Simulation summary

DFT (r2SCAN) gives rocksalt magnesium sulphide [Fm3̄m] (+3.6% [001]/[110] shear strain) (remark: doubtful) a mean electron mass of 0.35 electron masses.
DFT-PBE gives Si2N2O [Cmc21] (+1.5% biaxial strain in the (010) plane) a mean electron mass of 0.45 electron masses.
optB88-vdW gives CaPb2Sn3O9 [P4mm] a mean electron mass of 0.23 electron masses.
DFT-PBEsol predicts that B2AsSb [R3m] has a mean electron mass of 0.30 electron masses.
vdW-DF-cx gives HfZr3O8 [Amm2] a mean electron mass of 0.83 electron masses.
In the lab, unstrained WO3 (P21/c) shows an electron mass of 0.9 m_e (298 K, approximate value). DFT-PBE gives tungstic oxide (WO₃) [Cmcm] (+0.8% equibiaxial strain in (010)) a mean electron mass of 0.37 electron masses.
DFT-PBE predicts that BiNaTe₂ [P3m1] (remark: doubtful) has a mean electron mass of 0.86 electron masses.
DFT-PBEsol gives BaSrTi2O6 [I4mm] a mean electron mass of 0.57 electron masses.
DFT-PBEsol predicts that TaN [I41md] (+2% biaxial strain in the (001) plane, other dimensions held) has a mean electron mass of 0.50 electron masses.
DFT-PBEsol gives BaBr₅ClCs₂Sn [Amm2] (remark: doubtful) a mean electron mass of 0.31 electron masses.
r2SCAN+D3(BJ) gives Ga₇InSSe₇ [P3m1] (+1.5% [11̄00]/[0001] shear strain) a mean electron mass of 0.16 electron masses.
DFT-PBEsol predicts that Li2TiSiO5 [P4/nmm] (+1.5% biaxial strain in the (001) plane, other dimensions held) has a mean electron mass of 2.14 electron masses.
DFT (LDA) gives Ge₄SSe₃ [Pm] a mean electron mass of 0.23 electron masses.
DFT-PBE predicts that Hf₂O₆Zr [C222] has a mean electron mass of 0.58 electron masses.
DFT-PBEsol gives an isolated sheet of SeTeW (in-plane uniaxial ε = -1%, ⊥ shortest lattice translation) (remark: doubtful) a mean electron mass of 0.53 electron masses.
MS2 gives Al₂AsGaSb₂ [P3m1] a mean electron mass of 0.18 electron masses.
GLLB-SC gives GePt₂SiTi₂ [R3m] (-1% equibiaxial strain in (112̄0)) (remark: doubtful: the pseudopotential, basis or grid may have caused an error) a mean electron mass of 0.54 electron masses.
DFT-PBE gives HfWO5 [I4mm] (at 3 GPa) a mean electron mass of 0.45 electron masses.
rev-vdW-DF2 gives Mo₄S₃Se₅ [Cm] (uniaxially strained by +1% along [010], zero transverse strain) (remark: doubtful) a mean electron mass of 0.67 electron masses.
DFT-PBEsol predicts that LiNa₂S₃ [Amm2] (+2% equibiaxial strain in (001)) has a mean electron mass of 0.35 electron masses.
DFT (r2SCAN) predicts that SrPbTi2O6 [P4/mmm] (-2% biaxial strain in the (001) plane) (remark: doubtful) has a mean electron mass of 0.66 electron masses.
GFN1-xTB (tight binding) gives C₈Si₇Sn [R3m] (+1% (0001) biaxial strain, out-of-plane dimension fixed) a mean electron mass of 0.71 electron masses.
DFT-PBE predicts that hafnium disulphide (HfS₂) [Fd3̄m] (-1% equibiaxial strain in (111)) has a mean electron mass of 0.31 electron masses.
WC gives KNbO3 [P4mm] (-1.5% uniaxial strain along [110]) a mean electron mass of 0.38 electron masses.
PBE+D3(BJ) gives AlYO3 [P3m1] a mean electron mass of 0.38 electron masses.
DFT-PBE predicts that SrCaO2 [Pnma] has a mean electron mass of 0.58 electron masses.
DFT-PBE gives AlCd₂In₃O₈ [R3̄m] (+3.6% (0001) biaxial strain, out-of-plane dimension fixed) a mean electron mass of 0.15 electron masses.
WC predicts that Cd₂HgMgTe₄ [Cm] (uniaxial strain ∥ [001]: +2.4%) has a mean electron mass of 0.07 electron masses.
DFT-PBE predicts that BaHf₂O₆Sr [P4/mmm] (at 9 GPa) has a mean electron mass of 0.46 electron masses.
DFT-PBE gives AlGa₅N₆ [P31m] (uniaxial strain ∥ [112̄0]: +1%) a mean electron mass of 0.19 electron masses.
GLLB-SC predicts that GeMoN2F4 [Amm2] (remark: doubtful) has a mean electron mass of 4.18 electron masses.
DFT (LDA) predicts that NaLiMg2F6 [Amm2] (at 2.5 GPa) has a mean electron mass of 0.57 electron masses.